When an O atom (of a hydroxyl; neighbours Zn at 1.96 Å (which has 4 O), In at 2.20 Å (6 O), In at 2.63 Å (6 O); H at 0.997 Å; 1.0 Å from the defect) at interstitial H (charge +1; as a hydroxyl; nearest metals Zn at 2.4 Å, In at 2.5 Å, In at 2.8 Å, In at 3.0 Å and In at 3.1 Å) in amorphous phase of In-Ga-Zn-O with 5:1:3 cation stoichiometry is calculated with HSE06 on r2SCAN geometries (remark: such values missed their lab check; a learned potential made the glass; the sign means little, as η is near 1), the NQCC C_Q for ¹⁷O is 5.06 MHz and the electric field gradient asymmetry parameter is 0.72.

We ran LAK on r2SCAN geometries on an O atom (bonded to 2 In and 1 Zn; 2.72 Å from the defect) at an O vacancy (charge +2; the missing O was bonded to 1 In and 2 Zn; nearest metals In at 2.4 Å, Zn at 2.4 Å, Zn at 2.7 Å, In at 3.6 Å and In at 3.7 Å) in amorphous In-Zn-O with In:Zn = 5:1 (remark: such values missed their lab check; a learned potential made the glass) and found that its NQCC C_Q for ¹⁷O is 4.38 MHz.

We ran LAK on r2SCAN geometries on an O atom (bonded to 2 In and 1 Ga at 1.84 to 2.14 Å) in amorphous In-Ga-Zn oxide (In:Ga:Zn = 2:2:1) (defect-free, quenched sample 8) (remark: such values missed their lab check; a learned potential made the glass) and found that its NQCC C_Q for ¹⁷O is 4.83 MHz.

When an O atom (bonded to 2 In, 1 Ga and 1 Zn; to 2 In and 2 Ga without the defect; 2.44 Å from the defect) at an O vacancy holding two H (charge 0; as two H on metals; the missing O was bonded to 1 In and 2 Ga; nearest metals Ga at 2.0 Å, Ga at 2.0 Å, In at 2.4 Å, Zn at 2.9 Å and Zn at 3.0 Å) in amorphous InGaZnO4 is calculated with DFT-r2SCAN (remark: such values missed their lab check; a learned potential made the glass), the NQCC C_Q for ¹⁷O is 4.38 MHz and the electric field gradient asymmetry parameter is 0.71.

When an O atom (bonded to 2 In and 1 Ga; 3.91 Å from the defect) at interstitial H (charge -1; as a hydroxyl; nearest metals In at 2.6 Å, In at 2.7 Å, In at 2.9 Å, In at 2.9 Å and Ga at 3.2 Å) in amorphous phase of In-Ga-Zn-O with 3:2:1 cation stoichiometry is calculated with HSE06 on r2SCAN geometries (remark: such values missed their lab check; a learned potential made the glass; it may ionize in a larger cell; metals trap two of the electrons, and in HSE06 such forms are almost never as stable as charge +1), the NQCC C_Q for ¹⁷O is 5.20 MHz.

When an O atom (bonded to 3 In and 1 Zn; 3.23 Å from the defect) at an O vacancy (charge +2; the missing O was bonded to 3 In; nearest metals In at 2.1 Å, In at 2.2 Å, In at 2.3 Å, In at 3.2 Å and In at 3.3 Å) in amorphous In-Ga-Zn oxide (In:Ga:Zn = 3:1:1) is calculated with DFT-r2SCAN (remark: such values missed their lab check; a learned potential made the glass), the NQCC C_Q for ¹⁷O is -1.63 MHz and the electric field gradient asymmetry parameter is 0.64.

When an O atom (bonded to 2 In, 1 Ga and 1 Zn; 2.54 Å from the defect) at interstitial H (charge +1; as a hydroxyl; nearest metals Ga at 2.5 Å, Zn at 2.6 Å, Zn at 2.6 Å, Zn at 2.7 Å and Zn at 2.7 Å) in amorphous phase of In-Ga-Zn-O with 1:3:2 cation stoichiometry is calculated with HSE06 on r2SCAN geometries (remark: such values missed their lab check; a learned potential made the glass), the NQCC C_Q for ¹⁷O is -3.26 MHz.

We ran HSE06 on r2SCAN geometries on an O atom (neighbours Zn at 2.05 Å (which has 4 O), In at 2.14 Å (5 O), In at 2.17 Å (6 O), In at 2.27 Å (5 O); 2.54 Å from the defect) at an O vacancy (charge 0; the missing O was bonded to 3 In and 1 Zn; nearest metals In at 1.7 Å, In at 2.1 Å, Zn at 2.4 Å, In at 2.7 Å and Zn at 3.1 Å) in amorphous phase of In-Ga-Zn-O with 4:2:3 cation stoichiometry (remark: such values missed their lab check; a learned potential made the glass; it may ionize in a larger cell) and found that its NQCC C_Q for ¹⁷O is -2.66 MHz and its electric field gradient asymmetry parameter is 0.61.

When an O atom (bonded to 1 In and 2 Ga; 3.22 Å from the defect) at interstitial H (charge +1; as a hydroxyl; nearest metals Ga at 2.3 Å, Zn at 2.5 Å, Ga at 2.5 Å, Ga at 2.5 Å and Zn at 2.8 Å) in amorphous phase of In-Ga-Zn-O with 1:4:1 cation stoichiometry is calculated with LAK on r2SCAN geometries (remark: such values missed their lab check; a learned potential made the glass; the sign means little, as η is near 1), the NQCC C_Q for ¹⁷O is 4.20 MHz.

When an O atom (bonded to 4 In; 3.48 Å from the defect) at an O vacancy (charge 0; the missing O was bonded to 3 In; nearest metals In at 1.8 Å, In at 2.3 Å, In at 2.3 Å, In at 3.1 Å and In at 3.6 Å) in amorphous In-Ga-Zn oxide (In:Ga:Zn = 10:1:1) is calculated with LAK on r2SCAN geometries (remark: such values missed their lab check; a learned potential made the glass; it may ionize in a larger cell), the NQCC C_Q for ¹⁷O is 1.71 MHz.

When an O atom (bonded to 2 In, 1 Ga and 1 Zn; 3.89 Å from the defect) at interstitial H (charge +1; as a hydroxyl; nearest metals Ga at 2.4 Å, In at 2.6 Å, In at 2.7 Å, In at 2.9 Å and In at 3.0 Å) in amorphous In-Ga-Zn oxide (In:Ga:Zn = 1:2:1) is calculated with HSE06 on r2SCAN geometries (remark: such values missed their lab check; a learned potential made the glass), the NQCC C_Q for ¹⁷O is 1.31 MHz.

We ran DFT-r2SCAN on an O atom (bonded to 3 Ga; 3.96 Å from the defect) at interstitial H (charge -1; as H on metal; nearest metals Ga at 1.6 Å, Ga at 2.0 Å, Ga at 2.7 Å, Ga at 2.8 Å and Ga at 3.2 Å) in amorphous Ga2O3 (remark: such values missed their lab check; a learned potential made the glass; usually not the lowest form at this charge) and found that its NQCC C_Q for ¹⁷O is 4.80 MHz and its electric field gradient asymmetry parameter is 0.66.

We ran LAK on r2SCAN geometries on an O atom (bonded to 2 Ga and 1 Zn; 3.13 Å from the defect) at an O vacancy holding one H (charge -1; as H on metal; the missing O was bonded to 1 Ga and 3 Zn; nearest metals Ga at 1.7 Å, Zn at 2.0 Å, Zn at 2.7 Å, Zn at 3.1 Å and Zn at 3.2 Å) in amorphous In-Ga-Zn oxide (In:Ga:Zn = 1:3:6) (remark: such values missed their lab check; a learned potential made the glass; it may ionize in a larger cell; metals trap two of the electrons, and in HSE06 such forms are almost never as stable as charge +1) and found that its NQCC C_Q for ¹⁷O is 5.56 MHz.

We ran LAK on r2SCAN geometries on an O atom (bonded to 1 In and 2 Ga; 2.14 Å from the defect) at an O vacancy (charge +2; the missing O was bonded to 3 Ga; nearest metals Ga at 2.0 Å, Ga at 2.1 Å, Ga at 2.5 Å, In at 3.0 Å and Ga at 3.3 Å) in amorphous In-Ga-O with In:Ga = 1:5 (remark: such values missed their lab check; a learned potential made the glass) and found that its NQCC C_Q for ¹⁷O is 5.33 MHz.

When an O atom (bonded to 2 In and 1 Ga; 3.32 Å from the defect) at an O vacancy holding one H (charge -1; as H on metal; the missing O was bonded to 3 In and 1 Ga; nearest metals Ga at 1.3 Å, In at 1.7 Å, In at 2.6 Å, In at 2.6 Å and In at 3.7 Å) in amorphous In-Ga-O with In:Ga = 3:1 is calculated with LAK on r2SCAN geometries (remark: such values missed their lab check; a learned potential made the glass; metals trap two of the electrons, and in HSE06 such forms are almost never as stable as charge +1), the NQCC C_Q for ¹⁷O is 4.24 MHz.

We ran HSE06 on r2SCAN geometries on an O atom (bonded to 3 In and 1 Zn; 2.47 Å from the defect) at interstitial H (charge -1; as H on metal; nearest metals Zn at 1.7 Å, In at 2.0 Å, Zn at 2.7 Å, In at 2.8 Å and In at 3.2 Å) in amorphous In-Zn-O with In:Zn = 2:1 (remark: such values missed their lab check; a learned potential made the glass; usually not the lowest form at this charge) and found that its NQCC C_Q for ¹⁷O is 2.97 MHz.

We ran DFT-r2SCAN on an O atom (bonded to 1 In, 1 Ga and 2 Zn; 2.61 Å from the defect) at an O vacancy holding one H (charge -1; as H on metal; the missing O was bonded to 1 In, 1 Ga and 2 Zn; nearest metals Zn at 2.1 Å, In at 2.3 Å, Zn at 2.3 Å, Ga at 2.5 Å and Ga at 3.4 Å) in amorphous phase of In-Ga-Zn-O with 1:1:2 cation stoichiometry (remark: such values missed their lab check; a learned potential made the glass; metals trap two of the electrons, and in HSE06 such forms are almost never as stable as charge +1; includes a lasting rearrangement of the glass) and found that its NQCC C_Q for ¹⁷O is 2.49 MHz and its electric field gradient asymmetry parameter is 0.89.

When an O atom (of a hydroxyl; neighbours Zn at 2.15 Å (which has 5 O), Zn at 2.20 Å (5 O), In at 2.25 Å (5 O), In at 2.61 Å (6 O); H at 0.998 Å; 1.0 Å from the defect) at interstitial H (charge -1; as a hydroxyl; nearest metals Zn at 2.3 Å, Zn at 2.3 Å, Zn at 2.5 Å, In at 2.6 Å and Ga at 2.7 Å) in amorphous phase of In-Ga-Zn-O with 5:1:6 cation stoichiometry is calculated with DFT-r2SCAN (remark: such values missed their lab check; a learned potential made the glass; it may ionize in a larger cell; metals trap two of the electrons, and in HSE06 such forms are almost never as stable as charge +1; includes a lasting rearrangement of the glass), the NQCC C_Q for ¹⁷O is -4.01 MHz and the electric field gradient asymmetry parameter is 0.62.

We ran LAK on r2SCAN geometries on an O atom (bonded to 3 In and 1 Zn; 3.12 Å from the defect) at an O vacancy (charge 0; the missing O was bonded to 2 In and 1 Zn; nearest metals In at 1.7 Å, Zn at 1.7 Å, In at 1.8 Å, Zn at 3.4 Å and Zn at 3.5 Å) in amorphous In-Zn-O with In:Zn = 1:1 (remark: such values missed their lab check; a learned potential made the glass; the sign means little, as η is near 1) and found that its NQCC C_Q for ¹⁷O is -2.05 MHz.

When an O atom (bonded to 1 In, 1 Ga and 1 Zn; 3.86 Å from the defect) at an O vacancy (charge 0; the missing O was bonded to 4 In; nearest metals In at 1.9 Å, In at 2.2 Å, In at 2.6 Å, In at 2.7 Å and Zn at 3.2 Å) in amorphous phase of In-Ga-Zn-O with 2:1:1 cation stoichiometry is calculated with LAK on r2SCAN geometries (remark: such values missed their lab check; a learned potential made the glass), the NQCC C_Q for ¹⁷O is 3.61 MHz.

We ran DFT-r2SCAN on an O atom (bonded to 2 In and 1 Ga; 2.43 Å from the defect) at an O vacancy (charge +2; the missing O was bonded to 3 In and 1 Ga; nearest metals In at 2.2 Å, In at 2.4 Å, Ga at 2.6 Å, In at 2.8 Å and In at 3.8 Å) in amorphous In-Ga-Zn oxide (In:Ga:Zn = 4:1:1) (remark: such values missed their lab check; a learned potential made the glass) and found that its NQCC C_Q for ¹⁷O is 5.82 MHz and its electric field gradient asymmetry parameter is 0.31.

We ran LAK on r2SCAN geometries on an O atom (bonded to 1 Ga and 2 Zn; 3.50 Å from the defect) at interstitial H (charge -1; as H on metal; nearest metals Ga at 1.6 Å, Zn at 1.8 Å, Ga at 2.9 Å, Ga at 3.2 Å and Zn at 3.2 Å) in amorphous Ga-Zn oxide (Ga:Zn = 2:1) (remark: such values missed their lab check; a learned potential made the glass; usually not the lowest form at this charge; includes a lasting rearrangement of the glass) and found that its NQCC C_Q for ¹⁷O is 3.40 MHz.

We ran DFT-r2SCAN on an O atom (bonded to 2 In and 1 Ga at 1.85 to 2.25 Å) in amorphous In-Ga-O with In:Ga = 2:1 (melt-quench model no. 1, without defects) (remark: such values missed their lab check; a learned potential made the glass) and found that its NQCC C_Q for ¹⁷O is -2.45 MHz and its electric field gradient asymmetry parameter is 0.66.

We ran r2SCAN with semicore states on an O atom (bonded to 1 Ga and 2 Zn at 1.82 to 1.92 Å) in amorphous Ga-Zn-O with Ga:Zn = 1:2 (melt-quench model no. 2, without defects) (remark: such values missed their lab check; a learned potential made the glass; the sign means little, as η is near 1) and found that its NQCC C_Q for ¹⁷O is 5.55 MHz.